Calculated properties

α-Al2O3 in R-3c, C on Al's site next to interstitial O, charge +2, spin 1/2, about C1 symmetry, nucleus: Al with 6 O at 1.82 to 2.00 Å, 1.92 Å from the atom with the most spin / HSE06 (remark: the isotropic part lacks core polarization) / principal ²⁷Al hyperfine coupling of smallest magnitude: -16.5 MHz / principal ²⁷Al hyperfine coupling of second-largest magnitude: -19.4 MHz / ²⁷Al principal hyperfine constant Aii (largest in magnitude): -19.6 MHz
w-aluminum nitride, Al-on-N antisite defect (Al(N)), charge -1, spin 1/2, about Cs symmetry, nucleus: Al with 3 N at 1.89 to 1.90 Å and 1 Al at 2.25 Å, 2.25 Å from the atom with the most spin / HSE06 (remark: the isotropic part lacks core polarization) / principal ²⁷Al hyperfine coupling of smallest magnitude: -24.1 MHz / principal ²⁷Al hyperfine coupling of second-largest magnitude: -25.4 MHz / ²⁷Al principal hyperfine constant Aii (largest in magnitude): -27.9 MHz